insertion Pt(CH₃)₂(CO)₂(g) + SiCl₂(g) → Pt(SiCl₂CH₃)(CH₃)(CO)₂(g) by ωB97X-D3(BJ) → activation entropy at 298 K and 1 bar (from separated reactants, singlet path) -188.0 J/(mol K), zero-point contribution to the activation enthalpy (from separated reactants, singlet path) 4.2 kJ/mol
gas-phase ligand exchange Ru(acac)2(CO)2 + SiH(CH3)3 → RuH(acac)(CO)2 + Si(CH3)3(OC(CH3)(CHC(CH3)(O))), acac: acetylacetonate by ωB97X-D3(BJ) → activation entropy at 298 K and 1 bar (from separated reactants, singlet path) -187.3 J/(mol K), zero-point contribution to the activation enthalpy (from separated reactants, singlet path) 3.8 kJ/mol
gas-phase reaction WO(CH₃O)₂F₂ + CH₃OH → WO(CH₃O)₃F + HF by ωB97X-D3(BJ) → activation entropy at 298 K and 1 bar (from separated reactants, singlet path) -182.1 J/(mol K), zero-point contribution to the activation enthalpy (from separated reactants, singlet path) -2.3 kJ/mol
gas-phase reaction AlH2(Me-amd) → AlH(CH3NC(CH2)NCH3) + H2, Me-amd: N,N'-dimethylacetamidinate by PBE0-D3(BJ) (remark: the same calculation in ωB97M-V missed its lab check on main-group barriers) → activation entropy at 298 K and 1 bar (one step) -36 J/(mol K)
the gas-phase reaction Al(iPr-amd)(CH3)2 → Al(CH3CH(CH3)NC(CH2)NCH(CH3)CH3)(CH3) + CH4, iPr-amd: N,N'-diisopropylacetamidinate by PBE0-D3(BJ) (remark: the same calculation in ωB97M-V missed its lab check on main-group barriers) → activation entropy at 298 K and 1 bar (one step) -33 J/(mol K)
gas-phase reaction MoH2Cp2 + Si(NH2)4 → MoH(NHSi(NH2)3)Cp2 + H2, second reactant: a molecular model of an amino group; surface modeled: silicon nitride by ωB97X-D3(BJ) → activation entropy at 298 K and 1 bar (from separated reactants, singlet path) -170.0 J/(mol K), zero-point contribution to the activation enthalpy (from separated reactants, singlet path) -5.9 kJ/mol
exchange reaction CoCl₂(g) + SiH(CH₃)₃(g) → CoHCl(g) + SiCl(CH₃)₃(g) by ωB97X-D3(BJ) → activation entropy at 298 K and 1 bar (from separated reactants, quartet path) -144.6 J/(mol K), zero-point contribution to the activation enthalpy (from separated reactants, quartet path) 0.8 kJ/mol
gas-phase reaction W(OH)Br₄ + H₂O → W(OH)₂Br₃ + HBr by ωB97X-D3(BJ) → activation entropy at 298 K and 1 bar (from separated reactants, doublet path) -156.7 J/(mol K), zero-point contribution to the activation enthalpy (from separated reactants, doublet path) -4.3 kJ/mol
gas-phase reaction Ta(OH)₂F₃ + H₂O → Ta(OH)₃F₂ + HF by ωB97X-D3(BJ) → activation entropy at 298 K and 1 bar (from separated reactants, singlet path) -137.5 J/(mol K), zero-point contribution to the activation enthalpy (from separated reactants, singlet path) 3.6 kJ/mol
gas-phase reaction Hf(MeCp)2(CH3)2 + cyclo[NHSiH2NHSiH2] → Hf(NHSiH2NHSiH2CH3)(MeCp)2(CH3), second reactant: a molecular model of a silazane ring of two Si; surface modeled: silicon nitride by ωB97X-D3(BJ) (remark: a structure keeps a stray imaginary mode) → activation entropy at 298 K and 1 bar (from separated reactants, singlet path) -223.8 J/(mol K), zero-point contribution to the activation enthalpy (from separated reactants, singlet path) 17.3 kJ/mol